First-principles data

Calculations on GaB₂ (P6/mmm) with r²SCAN+rVV10 yield a net magnetic moment μ of 0.00 μB per atom.

Calculations on KZr₂AsN₂ (P3̄m1) with r2SCAN meta-GGA yield a net magnetic moment μ of 0.00 μB per atom.